{"compound": "cubic BAs", "space_group": "F-43m", "system": "coherent (111) twin boundary, a rotation twin", "method": "PBEsol on r2SCAN geometries", "remark": "not checked against measurements", "planar fault energy [mJ/m²]": -0.3}
{"compound": "cubic ZrC", "space_group": "Fm-3m", "system": "(111) CTB centred on an anion layer", "method": "LDA on r2SCAN geometries", "remark": "not checked against measurements", "planar fault energy [mJ/m²]": 2034}
{"compound": "cubic ZrN", "space_group": "Fm-3m", "system": "(111) CTB centred on an anion layer", "method": "LDA on r2SCAN geometries", "remark": "not checked against measurements", "planar fault energy [mJ/m²]": 1131}
{"compound": "cubic Nb", "space_group": "Im-3m", "system": "coherent (112) twin boundary, after sliding sideways from the ideal structure, under 3% tensile strain along the plane's normal, counting the work against that constant stress", "method": "PBEsol on r2SCAN geometries", "remark": "not checked against measurements", "planar fault energy [mJ/m²]": 249}
{"compound": "cubic GaSb", "space_group": "F-43m", "system": "ISF lying in the (111) plane, under 3% compressive strain along the plane's normal, counting the work against that constant stress", "method": "DFT-r2SCAN", "remark": "not checked against measurements", "planar fault energy [mJ/m²]": 64.8}
{"compound": "hexagonal Ru", "space_group": "P63/mmc", "system": "intrinsic I2 fault on the (0001) plane, under 2% tensile biaxial strain in the plane", "method": "DFT-r2SCAN", "remark": "not checked against measurements", "planar fault energy [mJ/m²]": 731}
{"compound": "deformation-type (intrinsic) stacking fault on (111) in a random fcc Cu0.917Ni0.083 alloy", "system": "without segregation", "method": "RPBE on r2SCAN geometries", "remark": "the same calculation in r2SCAN missed its lab check", "fault energy per unit area [mJ/m²]": 52.7}
{"compound": "cubic Ag", "space_group": "Fm-3m", "system": "coherent (111) twin boundary, under 2% tensile biaxial strain in the plane", "method": "DFT-r2SCAN", "remark": "not checked against measurements", "planar fault energy [mJ/m²]": 12.1}
{"compound": "cubic ZnSe", "space_group": "F-43m", "system": "APB on (110), after sliding sideways from the ideal structure, under 3% tensile strain along the plane's normal, counting the work against that constant stress", "method": "HSE06 on r2SCAN geometries", "remark": "not checked against measurements", "planar fault energy [mJ/m²]": 1929}
{"compound": "cubic AlSb", "space_group": "F-43m", "system": "ISF lying in the (111) plane, with 2×10²⁰ free holes per cm³", "method": "HSE06 on r2SCAN geometries", "remark": "not checked against measurements", "planar fault energy [mJ/m²]": 26.1}
{"compound": "hexagonal BeO", "space_group": "P63mc", "system": "intrinsic I2 fault on the (0001) plane, under 3% tensile strain along the plane's normal, counting the work against that constant stress", "method": "LDA on r2SCAN geometries", "remark": "not checked against measurements", "planar fault energy [mJ/m²]": 55.6}
{"compound": "cubic Ge", "space_group": "Fd-3m", "system": "coherent (111) twin boundary, under 2% compressive biaxial strain in the plane", "method": "PBEsol on r2SCAN geometries", "remark": "not checked against measurements", "planar fault energy [mJ/m²]": 21.7}
{"compound": "cubic CdTe", "space_group": "F-43m", "system": "ISF lying in the (111) plane, with 10×10²⁰ free holes per cm³", "method": "DFT-r2SCAN", "remark": "not checked against measurements", "planar fault energy [mJ/m²]": 10.2}
{"compound": "cubic Ni3Si", "space_group": "Pm-3m", "system": "APB on (001), with a shift of 1/2[110]", "method": "DFT-r2SCAN", "remark": "this method missed its lab check; a lower, probably false magnetic state was set aside", "planar fault energy [mJ/m²]": 609}
{"compound": "cubic C", "space_group": "Fd-3m", "system": "three-layer twin on (111), both faces together", "method": "DFT-r2SCAN", "remark": "not checked against measurements", "planar fault energy [mJ/m²]": 245, "unrelaxed fault energy [mJ/m²]": 298}
{"compound": "GaAs", "space_group": "F-43m", "system": "intrinsic stacking fault on (111), under 3% compressive strain along the plane's normal, counting the work against that constant stress", "method": "PBEsol on r2SCAN geometries", "remark": "not checked against measurements", "planar fault energy [mJ/m²]": 67.1}
{"compound": "cubic RuAl", "space_group": "Pm-3m", "system": "APB on (110), with a shift of 1/2[1-11], after sliding sideways from the ideal structure", "method": "DFT-r2SCAN", "remark": "this method missed its lab check", "planar fault energy [mJ/m²]": 610}
{"compound": "deformation-type (intrinsic) stacking fault on (111) in a random fcc Cu0.833Ni0.167 alloy", "system": "without segregation", "method": "PBEsol on r2SCAN geometries", "remark": "the same calculation in r2SCAN missed its lab check", "fault energy per unit area [mJ/m²]": 69.6}
{"compound": "cubic AlAs", "space_group": "F-43m", "system": "ISF lying in the (111) plane, with 2×10²⁰ free holes per cm³", "method": "HSE06 on r2SCAN geometries", "remark": "not checked against measurements", "planar fault energy [mJ/m²]": 21.6}
{"compound": "hexagonal GaP", "space_group": "P63mc", "system": "(0001) ESF", "method": "DFT-r2SCAN", "remark": "not checked against measurements", "planar fault energy [mJ/m²]": -76.4, "unrelaxed fault energy [mJ/m²]": -73.5}
{"compound": "BN", "space_group": "F-43m", "system": "coherent twin boundary on (111), a rotation twin", "method": "DFT-r2SCAN", "remark": "not checked against measurements", "planar fault energy [mJ/m²]": 93.8, "unrelaxed fault energy [mJ/m²]": 101}
{"compound": "cubic Al3Sc", "space_group": "Pm-3m", "system": "(111) superlattice extrinsic stacking fault, with a shift of 1/3[-1-12] on each of two neighbouring planes", "method": "RPBE on r2SCAN geometries", "remark": "the same calculation in r2SCAN missed its lab check", "planar fault energy [mJ/m²]": 128}
{"compound": "Pd", "space_group": "Fm-3m", "system": "coherent twin boundary on (111), under 2% compressive biaxial strain in the plane", "method": "LDA on r2SCAN geometries", "remark": "not checked against measurements", "planar fault energy [mJ/m²]": 71.4}
{"compound": "the intrinsic stacking fault on (111) in a random zinc-blende In0.75Al0.25P alloy", "system": "without segregation", "method": "HSE06 on r2SCAN geometries", "remark": "the same calculation in r2SCAN missed its lab check", "fault energy per unit area [mJ/m²]": 16.4}
{"compound": "cubic RhAl", "space_group": "Pm-3m", "system": "APB on (110), with a shift of 1/2[1-11], after sliding sideways from the ideal structure, under 2% compressive biaxial strain in the plane", "method": "RPBE on r2SCAN geometries", "remark": "the same calculation in r2SCAN missed its lab check", "planar fault energy [mJ/m²]": 552}
{"compound": "cubic TiC", "space_group": "Fm-3m", "system": "(111) CTB centred on an anion layer", "method": "LDA on r2SCAN geometries", "remark": "not checked against measurements", "planar fault energy [mJ/m²]": 1860}
{"compound": "hexagonal Mg", "space_group": "P63/mmc", "system": "(0001) ESF", "method": "PBEsol on r2SCAN geometries", "remark": "not checked against measurements", "planar fault energy [mJ/m²]": 56.5}
{"compound": "cubic InP", "space_group": "F-43m", "system": "coherent (111) twin boundary, a rotation twin, with 2×10²⁰ free electrons per cm³", "method": "HSE06 on r2SCAN geometries", "remark": "not checked against measurements; the cell has little or no gap", "planar fault energy [mJ/m²]": 9.2}
{"compound": "InAs", "space_group": "F-43m", "system": "intrinsic stacking fault on (111), under 2% compressive biaxial strain in the plane", "method": "DFT-r2SCAN", "remark": "not checked against measurements", "planar fault energy [mJ/m²]": 23.2}
{"compound": "hexagonal Zn", "space_group": "P63/mmc", "system": "coherent (10-12) twin boundary", "method": "LDA on r2SCAN geometries", "remark": "not checked against measurements", "planar fault energy [mJ/m²]": 182}
{"compound": "hexagonal Hf", "space_group": "P63/mmc", "system": "intrinsic I1 fault on the (0001) plane", "method": "PBEsol on r2SCAN geometries", "remark": "not checked against measurements", "planar fault energy [mJ/m²]": 190}
{"compound": "slip-type basal fault I2 on (0001) in a random hcp Ru0.833Rh0.167 alloy", "system": "without segregation", "method": "RPBE on r2SCAN geometries", "remark": "the same calculation in r2SCAN missed its lab check", "fault energy per unit area [mJ/m²]": 456}